Simulation summary

When an yttrium–yttrium defect pair (YHf–YHf) in baddeleyite-type hafnia (charge -1, spin 1/2, about C1 symmetry, nucleus: O with 3 Hf at 2.05 to 2.16 Å, 2.63 Å from the atom with the most spin) is calculated with DD-PBE0 on HSE06 geometries (remark: a lower, rearranged state exists), the ¹⁷O isotropic hyperfine coupling constant is -16.3 MHz, the uniaxial hyperfine constant b of the oxygen-17 nucleus (A∥ = a + 2b) is -16.6 MHz, the ¹⁷O quadrupolar coupling constant C_Q is -1.75 MHz and the Voronoi spin population of the atom is 0.098 electrons.